First-principles data

La(iPrCp)3 adsorbed on α-cristobalite SiO2(101) with 4.9 single silanols per nm² (not dissociated, surface concentration 0.61E14 cm-2) was studied in r2SCAN+rVV10, where its total Bader charge summed over the adsorbate atoms, net of nuclear charge equals 0.07 e and its shift in the local vacuum level above the surface upon adsorption equals -0.10 eV. Within r2SCAN+rVV10, SiMe4 adsorbed on bare bixbyite In2O3(111) (not dissociated, surface concentration 0.56E14 cm-2) is found to have a total Bader charge summed over the adsorbate atoms, net of nuclear charge of 0.01 e and a shift in the local vacuum level above the surface upon adsorption of -0.32 eV. Ni(CH3)Cl/Ni(111) was studied in rev-vdW-DF2, where its q_Bader(ads) equals -0.35 e, its work function change upon adsorption at one adsorbate per 0.85 nm² equals -0.33 eV and its upper end of the adsorbate's harmonic vibrational spectrum equals 3002 cm-1. CH2CHC adsorbed on θ-CuAl2(101) (Al/Cu-terminated) was studied in rev-vdW-DF2, where its q_Bader(ads) equals -2.03 e, its work function change upon adsorption at one adsorbate per 1.41 nm² equals -0.17 eV and its upper end of the adsorbate's harmonic vibrational spectrum equals 3015 cm-1. dicobalt hexacarbonyl tert-butylacetylene adsorbed on Ir(111), with a quarter layer of O in fcc hollows (2×2) (coverage 0.98 per nm², intact) was studied in r2SCAN+rVV10 (remark: at best metastable, as a reacted form is lower in r2SCAN+rVV10), where its total Bader charge summed over the adsorbate atoms, net of nuclear charge equals -0.13 e and its work function change upon adsorption equals -0.78 eV. Within rev-vdW-DF2, surface-bound CH2C(O)CHCCH on aluminum-terminated NiAl(100) is found to have a q_Bader(ads) of -3.38 e, a work function change upon adsorption at one adsorbate per 1.0 nm² of -0.27 eV and an upper end of the adsorbate's harmonic vibrational spectrum of 3075 cm-1. HBr adsorbed on Ge(111), with one Cl on each top Ge atom (coverage 0.80 per nm², intact) was studied in r2SCAN+rVV10, where its total Bader charge summed over the adsorbate atoms, net of nuclear charge equals 0.00 e and its shift in the local vacuum level above the surface upon adsorption equals 0.25 eV. CH3CH2OH on the (0001) surface of ruthenium precovered with 5.9 CH3 species per nm² (1.02 nm² of surface per periodic cell) was studied in rev-vdW-DF2, where its q_Bader(ads) equals -0.02 e, its adsorption-induced work function change equals -0.14 eV and its upper end of the adsorbate's harmonic vibrational spectrum equals 3381 cm-1.